First-principles data

formula, symmetry, system, functional, result
cubic perovskite cesium cadmium chloride, -, +4.5% biaxial strain in the (001) plane, SevenNet-0+D3(BJ) (machine-learned potential), energy relative to the unstrained structure 20.15 meV per atom; mean in-plane normal stress in the tension-positive convention 2.250 GPa
SnTaSe2, P-6m2, -, r2SCAN, mean atomic volume 24 A^3/atom
Al6Cu2NbTi3, R3m, -, r2SCAN, E_f -0.4 eV per atom
Zr2N, I41/amd, "+4.5% biaxial strain in the (001) plane, other dimensions held", WC, density of electronic states g(E) within roughly 0.2 eV on either side of the Fermi level 0.511 states/eV per atom